First-principles data

an adatom of F on the S face on free-standing monolayer WSSe (Janus 2H) by rev-vdW-DF2 (remark: not checked against measurements) -> binding energy of the free neutral atom to the sheet (positive if bound) 1.74 eV
adsorbed F adatom on a free-standing single puckered layer of GeSe by rev-vdW-DF2 (remark: a carrier spreads over the cell; its spin or shape changed in this method; not checked against measurements) -> binding energy of the free neutral atom to the sheet (positive if bound) 3.90 eV